CaCu5-type Cu5Y (P6/mmm, no. 191) | DFT (PBEsol) | energy of formation: -0.20 eV/atom
monoclinic AlScSi2O7 (C2, no. 5) | SevenNet-l3i5 (machine-learned potential) | energy of formation: -2.99 eV/atom